Calculated properties

Mn4Se5S [No. 12] by DFT-r2SCAN -> formation enthalpy -0.76 eV/atom
VTiSi [No. 139] by DFT-r2SCAN -> formation enthalpy -0.71 eV/atom
K3CeNp2Se6 [C2/m] by r²SCAN+rVV10 -> formation enthalpy -1.88 eV/atom
In9Fe2Ba [No. 191] by DFT-r2SCAN -> formation enthalpy -0.12 eV/atom